DFT results

We ran r²SCAN on Sb diffusion along the (10-11)[1-210] symmetric tilt grain boundary in hcp Ru (remark: this method missed its lab check) and found that its ΔE$_{seg}$ (reference: most stable solute site in bulk Ru, negative = segregation favored) is -0.31 eV.